According to PBEsol+SOC + Landauer transport, the bcc Mo(001) / bcc W(001) junction (bottom layer first, strain at most 0.3%, close-packed rows parallel) (remark: the same calculation in r2SCAN missed its lab check; an idealized interface) has a resistance–area product (RA) of 0.335 fΩ m², an electron reflection coefficient R (mean), bottom Mo side incidence of 40.5 %, an average reflection probability R for electrons incident from the upper W side of 9.28 % and a ballistic Landauer conductance per unit area of 0.7428 ×10¹⁵ S/m². At the transition-state theory on rev-vdW-DF2//r2SCAN+rVV10 level, the reaction CH3* + H* → CH4(g) (recombinative desorption) at two neighbouring top atoms (Ga-CH3 and Ga-H) on Si-substituted GaN(0001) (one Si at the closest equivalent top-layer position with no bond to the reaction site, surface otherwise H-covered) (3/4 ML H, 1.05 nm² supercell) (remark: r2SCAN+rVV10 missed its lab check on barriers) shows a decadic logarithm of the kinetic constant for passing over the barrier, k in s⁻¹, at 700 °C of 0.7, a decadic logarithm of the kinetic constant for passing over the barrier, k in s⁻¹, at 900 °C of 2.9 and a decadic logarithm of the kinetic constant for passing over the barrier, k in s⁻¹, at 1100 °C of 4.4. According to ωB97M-V//ωB97X-D3(BJ), the gas-phase ion-pair formation e⁻ + 2-C5F8 → C2F5⁺ + CF3CC⁻ + e⁻ (parent molecule: octafluoro-2-pentyne) (remark: not checked against measurements) has a thermochemical onset at 0 K of 10.33 eV. At the RPBE level, S occupying Sc sites at the coincidence-lattice interface of Al3Sc(111) against Ta-terminated TaN(0001) (WC structure) (Γ = 1/0.87 atoms/nm², 1:4 interface supercell, twisted by 0°, TaN lattice strained -1.6% and -1.6%) (remark: not checked against measurements; an idealized interface, with no sites tried inside the TaN) shows a lowest segregation energy, referenced to a substitutional site in bulk Al3Sc (negative values favour segregation) of -1.32 eV. At the rev-vdW-DF2 level, free-standing monolayer 2H-MoS2 (remark: such values missed their lab check) shows a vacuum-referenced valence band maximum of -6.16 eV. According to DFT-r2SCAN, the B interstitial in alpha-quartz O2Si (charge +1, C1 symmetry, local vibrational mode: the highest of 3) (remark: its lab check passed, but had no case like this; the structure may be metastable in r2SCAN) has a harm. freq. of 1601 cm⁻¹, a harmonic LVM frequency for ¹⁰B instead of ¹¹B at the defect B site of 1652 cm⁻¹ and a harmonic LVM frequency with one ¹⁶O located 1.30 Å from the defect B replaced by ¹⁸O of 1580 cm⁻¹. At the DFT-r2SCAN level, the L12 Al3Sc(111) / 7 atomic planes of Ti-terminated rock-salt TiN(111) / L12 Al3Sc(111) junction (bottom → top, 1:4:1 in-plane cells, strain ε_max = 2.3%, 0° between close-packed rows, aligned leads) (remark: this method missed its lab check; an idealized interface) shows a work of adhesion, TiN and upper Al3Sc of 3.92 J/m². At the transition-state theory on HSE06-D3(BJ)//r2SCAN+rVV10 level, the etch step (*Si)(*SiH)SiF2 + HF(g) + NH3(g) → (*Si)SiF3 + *SiH2 + NH3(g) (HF breaking the Si-Si chain bond, with NH3 as the proton's relay; once the site has reacted with 1 HF) on Si(110), with one H on each top Si atom (1.25 nm² cell) (remark: r2SCAN+rVV10 missed its lab check on barriers) shows a log10 of the rate constant of crossing the barrier in s⁻¹ (from an intermediate, 25 °C) of 1.2, a log10 of the rate constant of crossing the barrier in s⁻¹ (from an intermediate, 250 °C) of 6.4 and a log10 of the rate constant of crossing the barrier in s⁻¹ (from an intermediate, 600 °C) of 9.3. According to ωB97M-V//ωB97X-D3(BJ), the production of OH⁻ plus HOCO by dissociative attachment of a free electron to vapor-phase CO(OH)2 (parent molecule: carbonic acid) (remark: not checked against measurements) has a thermochemical onset at 0 K of 3.12 eV. At the DFT-r2SCAN level, the Ru interstitial in GaN (net spin moment: 1 μB for charge +1, 0 μB for charge 0, metastable defect configuration for charge +1) (remark: one charge is never the lowest (negative U); the spin is unsure; such values missed their lab check) shows a luminescence band width at 0 K for capture of a hole by the defect with charge 0 of 0.38 eV. According to CCSD(T)//ωB97X-D3(BJ), the gas-phase dissociation GeHMe3 → GeHMe2 + CH3 (remark: not checked against measurements) has a bond dissociation energy (BDE) at 0 K of 3.43 eV. According to DFT-PBEsol, NiSi (Pnma) (MnP structure, setting with c > a > b, under uniaxial compressive stress along [001]) (remark: not well converged with the k-mesh, so an early peak may not be real) has a σ_true (compression positive) at compressive strain ε = 8.5% of 7.30 GPa, a σ_true (compression positive) at compressive strain ε = 9% of 7.17 GPa, a σ_true (compression positive) at compressive strain ε = 10% of 7.52 GPa and a σ_true (compression positive) at compressive strain ε = 12% of 9.00 GPa. At the r2SCAN on r2SCAN+rVV10 geometries level, a slab model of the tetragonal ZrO2 (101) surface (P42/nmc, free-standing, 6 cation layers) (Miller indices based on a 3.6 × 3.6 × 5.2 Å unit cell, unpassivated, 2 La_Zr + 1 V_O per 45 Å² cell, La in the surface cation layer) (remark: not checked against measurements) shows a La solution energy with hexagonal La2O3 as reactant and monoclinic ZrO2 as product of -0.936 eV per La and a doping-induced change in the vacuum level difference (dopant-side surface minus opposite surface) of -0.43 eV. According to ωB97M-V/SMD//B3LYP-D4 with no outer waters, aqueous [Zn(CH3S)(H2O)4]⁺ (distorted trigonal bipyramidal, singlet, ligand bound by 1 thiol S; ligand, in any protonation state: methanethiolate) has a Wiberg bond order from Zn to the ligand's thiol S of 0.41, a smallest Zn–O(water) Wiberg bond index (WBI) of 0.07 and a highest Wiberg bond index (WBI) between Zn and a coordinated water molecule of 0.11. At the DFT-r2SCAN level, a Zn atom (bonded to 4 O; 2.96 Å from the defect) at an O vacancy holding one H (charge +1; as H on metal; the missing O was bonded to 1 In and 2 Ga; nearest metals Ga at 1.7 Å, In at 2.2 Å, Ga at 2.5 Å, Zn at 3.0 Å and Ga at 3.5 Å) in a-InGaZnO4 at a low density of 5.53 g/cm³ (remark: not checked against measurements; a learned potential made the glass; without the cell's charged background, about 0.2 eV higher per unit of positive charge; with the core hole its sign may differ) shows an initial-state Zn 1s core-level binding energy shift relative to the Zn average in the defect-free film of -0.12 eV and a Zn 1s binding energy shift without final-state effects, relative to the same atom in the absence of the defect of -0.05 eV. According to r2SCAN on r2SCAN+rVV10 geometries, one CO2 molecule in hydrogenated amorphous carbon (a-C:H) with 36% H (modelled as C96H54) (at one cell's bottleneck, centred 1.79 Å from the nearest atom of the undisturbed glass, closest contact O to H 1.90 Å) (remark: not checked against measurements; the glass is a bond-switching model; for the intact gas, which may also react with the glass) has a permeation energy barrier ΔE_perm (top of the easiest pathway through the glass, with the free gas as zero) of 1.51 eV and a diffusion activation energy ED (maximum along the most favourable pathway through the glass, measured from the most stable site) of 1.66 eV. At the transition-state theory on r2SCAN+rVV10 level, the reaction O-H* + Mo(MeCp)(CO)2(NO) → O-Mo(CO)2(NO)* + MeCpH (Mo(MeCp)(CO)2(NO) = dicarbonyl(methylcyclopentadienyl)(nitrosyl)molybdenum) on a-TiO2 (4.1 OH/nm²) (cell footprint 1.46 nm², gas pressure set to 10 Pa) (remark: this method missed its lab check on sticking probabilities; one patch of a glass that a learned potential made) shows an activation energy for reaction out of the adsorbed state from the Arrhenius equation at 250 °C of 0.96 eV, a log10 A (s⁻¹), reaction from the adsorbed state, 250 °C of 12.8, a log10 of the surface reaction rate constant relative to the adsorbed state, k in s⁻¹, T = 250 °C of 3.5, a log10 of the reverse rate constant in s⁻¹ at 250 °C of 8.5 and a log10 γ (γ = reaction probability per collision) at 250 °C of -7.0. At the r2SCAN+rVV10 level, a 5-atom Al cluster on bare GaAs(110) (lowest flat-lying form) (remark: the flat form isn't level) shows a minimum Al-Al interatomic distance in the cluster of 2.55 Å, a closest contact with a surface As atom of 2.51 Å, a total Hirshfeld spin moment of the cluster of 0.5 μ_B and a metal–support adhesion energy of the whole cluster, with the free cluster held in its adsorbed shape (positive if bound) of 7.91 eV. According to HSEsol, In-site Sc in bixbyite In2O3 (Ia-3) (most stable geometry for each charge state) (remark: the supercell may bias an open shell's anisotropy; not checked against measurements) has a minimum eigenvalue of the elastic dipole tensor P(q = +1), electron chemical potential at the VBM (positive for a defect that expands the host) of -3.4 eV, an intermediate principal double-force moment of the defect (elastic dipole, positive = expansive), charge +1, Fermi level at the top of the valence band of 0.1 eV and a largest principal elastic dipole component, q = +1, Fermi level referenced to and set at the VBM (positive sign for lattice dilation) of 0.7 eV. At the PBE0-D3(BJ) level, gaseous TeCl(OiPr) shows a d(Te-Cl), centre to ligand of 2.338 Å, a d(Te-O), centre to ligand of 1.930 Å, an intrinsic atomic orbital partial charge on the central tellurium of 0.72 e and a q_Bader(Te), central atom of 1.01 e. At the r2SCAN on PBEsol geometries level, randomly placed Al vacancies in RuAl (Pm-3m) (6.1 per 100 lattice sites, or 12% of the Al sites) (remark: run without spin, though such a defect may be magnetic) shows a DOS at EF of 0.82 states/(eV atom). According to PBE0-D3(BJ)/SMD//B3LYP-D4, the aqueous cleavage of the Si-N bond of Si(NH2)3-N(CH3)SiH3 (a cluster model of SiCN) by OH⁻ (3 further explicit waters, etchant at 1 mol/L, associative path) (remark: this method missed its lab check) has a Gibbs energy of the fourth transition state relative to the separated reactants (Si-N breaks and 2 H transfers, 25 °C) of 60.7 kJ/mol and a free energy of the product complex with respect to the isolated reactants at 25 °C of -28.1 kJ mol⁻¹. At the optB88-vdW//rev-vdW-DF2 level, CH3CH2CH2 on the (321) surface of molybdenum (remark: the same calculation in rev-vdW-DF2 missed its lab check) shows a reaction energy of formation from gaseous CH4 and gaseous H2 of 0.72 eV. According to HSE06 on r2SCAN geometries, a Zn atom (bonded to 4 O at 1.95 to 2.03 Å) in amorphous multicomponent oxide with In, Ga and Zn cations in a mole ratio of 1:1:2 (no defects, quench #4) (remark: such values missed their lab check; a learned potential made the glass) has a ⁶⁷Zn NMR quadrupolar coupling parameter C_Q of 12.7 MHz. At the HSE06 on r2SCAN geometries level, Li interstitial at the 90° Shockley partial dislocation in Ge (Fd-3m) (Burgers vector 1/6⟨112⟩, line along ⟨110⟩, glide plane (111), core structure: glide set, with the double-period reconstruction, one defect per 16.1 Å of line) (remark: not checked against measurements; an electronic state is unsure) shows a most stable charge state at the dislocation core with the Fermi level at mid-gap of 1 e and a stable q (bulk site, EF − EV = Eg/2) of 1 e. At the r2SCAN+rVV10 level, the short-circuited Mo(110)/Pca2_1-Hf0.5Zr0.5O2(001)/Mo(110) heterostructure (8 cation layers thick, ordered alloy, bcc Mo strained to match the film, abrupt single-domain model, polarization referenced to cubic fluorite, top interface with all outermost cations replaced by La and 1/2 O removed per outermost cation, polarization pointing toward that interface) (remark: not checked against measurements) shows a change in conduction band offset at the top electrode relative to the stoichiometric interface of 0.07 eV. According to optB88-vdW//rev-vdW-DF2, zinc-blende ClCu (remark: not checked against measurements; has imaginary modes) has a heat of formation at 298 K from solid copper and Cl2 gas at 1 bar, with harmonic phonons of -0.555 eV/atom. According to optB88-vdW//rev-vdW-DF2, the AlHF2 adsorbate on the Al/Co-terminated CoAl(110) facet (remark: the same calculation in rev-vdW-DF2 missed its lab check on binding energies) has an adsorption free energy in the harmonic approximation at 200 °C and 10 Pa of -1.32 eV, an adsorption free energy in the harmonic approximation at 300 °C and 10 Pa of -1.07 eV and an adsorption free energy in the harmonic approximation at 400 °C and 10 Pa of -0.81 eV. According to rev-vdW-DF2, an ordered monolayer of the thiol C7H8S (R-SH → RS* + ½ H2, R = benzyl) on bare Au(111) surface (remark: this kind of calculation missed its lab check; without the metal adatoms that real thiolates bind; without the herringbone reconstruction) has a grafting density giving the lowest per-molecule energy (of 3.43, 3.92 and 4.58) of 4.58 molecules/nm². According to DFT-HSE06, F occupying the oxygen site in amorphous 2:3:1 In-Ga-Zn oxide (O position, pre-defect bond distances (Å): 1.91 (Ga), 1.95 (Zn), 1.98 (Zn), 2.20 (In)) (remark: a learned potential made the glass; not checked against measurements; one site in one model; the ion has left its site, so it's more like an interstitial near a neutral vacancy; a lower form of another sort isn't counted) has a (+/-) defect level below the bottom of the conduction band of -0.19 eV. At the DFT-r2SCAN level, C in hcp Ru at the symmetric tilt grain boundary with boundary plane (10-12) and rotation axis [1-210] (interstitial site of lowest energy, 1 impurity atom per 0.69 nm²) (remark: this method missed its lab check) shows a segregation energy relative to an interstitial site in bulk Ru (negative = favorable segregation) of -0.82 eV. According to DFT-r2SCAN, a Zn atom (neighbours O at 1.97, 2.02, 2.03 and 2.10 Å; H at 1.67 Å; nearest metal Zn at 2.73 Å; 1.67 Å from the defect) at interstitial H (charge 0; as H on metal; nearest metals Zn at 1.7 Å, Zn at 1.7 Å, Zn at 2.5 Å, Zn at 2.9 Å and Zn at 3.0 Å) in amorphous In-Zn mixed oxide with a molar In-to-Zn ratio of 1:5 (remark: a learned potential made the glass; the structure isn't a minimum in HSE06; this form is never the stable one in HSE06) has a s-channel spin population in the atom's projector augmented-wave sphere of -0.007 electrons, a p-orbital spin population in the atom's PAW sphere of 0.013 electrons and a spin-up minus spin-down d occupation in the atom's PAW sphere of 0.072 electrons.